Simulation summary

[r2SCAN meta-GGA] monoclinic InGaZnO4 (P2/m), Ta substituting for Ga, Ga/Zn row ordering, q = +2: QTAIM charge of a single O atom 1.8 Å away from the defect centre = -1.21 e, O Bader charge averaged over 3 atoms located 1.9 Å from the center of the defect = -1.25 e, QTAIM charge of a single O atom 2.1 Å away from the defect centre = -1.32 e, QTAIM charge of a single Ga atom 3.3 Å away from the defect centre = 1.90 e, Zn Bader charge averaged over 2 atoms located 3.3 Å from the center of the defect = 1.32 e, Ga Bader charge averaged over 2 atoms located 3.4 Å from the center of the defect = 1.93 e